When In4Ga4As4Bi3Sb (space group R3m) is calculated with PBEsol, the energy relative to the composition-weighted average of InGaAsBi and InGaAsSb in their R3m forms is 1.297 meV/atom and the highest phonon frequency at q = 0 for the cell used in the calculation is 237.0 cm^-1. We ran LDA+SOC on In₂Ga₂As₂BiSb (space group Pm, monoclinic) (remark: doubtful: it includes the strain energy of another functional's geometry) and found that its energy relative to the composition-weighted average of InGaAsBi and InGaAsSb in their R3m forms is 4.005 meV/atom.